Computed values

DFT-r2SCAN run on Ti₂Sn₂N (#164) finished: density ρ = 6.37 g/cc, energy relative to competing phases = 145 meV per atom, cohesion energy = 4.93 eV per atom, total density of states (TDOS) at EF = 0.48 per eV per atom
vdW-DF-cx run on ScI₄ (#2) finished: density ρ = 4.37 g/cc, energy relative to competing phases = 52 meV per atom
r2SCAN+rVV10 run on Ca3La2Ni7 (P-3m1) finished: density ρ = 5.02 g/cc, energy relative to competing phases = 37 meV per atom, cohesion energy = 4.28 eV per atom, total density of states (TDOS) at EF = 0.64 per eV per atom
r2SCAN+rVV10 run on In2Te2Se (Imm2) finished: density ρ = 5.54 g/cc, energy relative to competing phases = 16 meV per atom, cohesion energy = 3.09 eV per atom
r2SCAN+rVV10 run on ordered CdTe₀.₅S₀.₅ (#115) finished: density ρ = 5.40 g/cc, energy relative to competing phases = 39 meV per atom, cohesion energy = 2.67 eV per atom
DFT-r2SCAN run on RbNaTa2O6 (P4/mmm) finished: density ρ = 7.42 g/cc, energy relative to competing phases = 24 meV per atom, cohesion energy = 6.33 eV per atom
vdW-DF-cx run on NaBa₂TcO₆ (#225) finished: density ρ = 5.84 g/cc
r2SCAN+U run on Zn₃V₂O₈ (#212) finished: density ρ = 4.91 g/cc, energy relative to competing phases = 14 meV per atom; vs measured: Zn3V2O8 (Cmce): density 5000 kg/m³
DFT-r2SCAN run on Hf₂Se₃ (#70) finished: density ρ = 8.78 g/cc, energy relative to competing phases = 40 meV per atom, cohesion energy = 5.49 eV per atom, total density of states (TDOS) at EF = 0.40 per eV per atom
r2SCAN+rVV10 run on NbNi₂Te₂ (#62) finished: density ρ = 7.78 g/cc, energy relative to competing phases = 7 meV per atom, cohesion energy = 4.72 eV per atom, total density of states (TDOS) at EF = 0.54 per eV per atom
DFT-r2SCAN run on Ho₇Pt₃ (#186) finished: density ρ = 11.17 g/cc, total density of states (TDOS) at EF = 1.094 per eV per atom
DFT-r2SCAN run on Mo₁₁TcGe₁₂Si₁₂ (#38) finished: density ρ = 7.70 g/cc, energy relative to competing phases = 67 meV per atom, cohesion energy = 5.00 eV per atom, total density of states (TDOS) at EF = 0.15 per eV per atom
DFT-PBEsol run on V₃B₈ (#191) finished: density ρ = 4.79 g/cc, energy relative to competing phases = 58 meV per atom, total density of states (TDOS) at EF = 0.35 per eV per atom
r2SCANh run on Y7Sc4AlN12 (Pm) finished: density ρ = 5.24 g/cc, energy relative to competing phases = 139 meV per atom
DFT-r2SCAN run on LiYb2YSeS3 (Pnma) finished: density ρ = 5.83 g/cc, energy relative to competing phases = 14 meV per atom, cohesion energy = 4.88 eV per atom, total density of states (TDOS) at EF = 0.29 per eV per atom
DFT-r2SCAN run on ZrPt5Si (P4/mmm) finished: density ρ = 16.32 g/cc, cohesion energy = 6.55 eV per atom, total density of states (TDOS) at EF = 0.177 per eV per atom
DFT-r2SCAN run on Bi₂Sc₃Hf₄N₆ (#164) finished: density ρ = 10.10 g/cc, energy relative to competing phases = 72 meV per atom, cohesion energy = 6.40 eV per atom, total density of states (TDOS) at EF = 0.27 per eV per atom
DFT-r2SCAN run on ScGe4Te2 (R-3m) finished: density ρ = 5.20 g/cc, energy relative to competing phases = 45 meV per atom, cohesion energy = 3.92 eV per atom, total density of states (TDOS) at EF = 0.10 per eV per atom
DFT-r2SCAN run on HfC (#194) finished: density ρ = 12.66 g/cc, cohesion energy = 7.99 eV per atom, total density of states (TDOS) at EF = 0.136 per eV per atom; vs measured: HfC (B1, Fm-3m): cohesive energy 7.825 eV per atom; HfC (Fm-3m): density 12.6 g/cm³ (298 K)
DFT-r2SCAN run on ScCu4Au (F-43m) finished: density ρ = 10.00 g/cc, energy relative to competing phases = -26 meV per atom, cohesion energy = 4.16 eV per atom, total density of states (TDOS) at EF = 0.54 per eV per atom
r2SCAN+rVV10 run on LaBi₆SbS₁₂ (#11) finished: density ρ = 6.33 g/cc, cohesion energy = 3.65 eV per atom
r2SCAN+rVV10 run on OsIr₂ (#164) finished: density ρ = 22.67 g/cc, energy relative to competing phases = 14 meV per atom, cohesion energy = 7.92 eV per atom, total density of states (TDOS) at EF = 0.76 per eV per atom
DFT-r2SCAN run on Ag₅Ga₆O₁₂ (#11) finished: density ρ = 6.76 g/cc, energy relative to competing phases = 49 meV per atom, cohesion energy = 4.26 eV per atom, total density of states (TDOS) at EF = 0.26 per eV per atom
DFT-r2SCAN run on Zr₅W₂Ge₂C₆ (#194) finished: density ρ = 8.44 g/cc, energy relative to competing phases = 92 meV per atom, cohesion energy = 7.13 eV per atom, total density of states (TDOS) at EF = 0.44 per eV per atom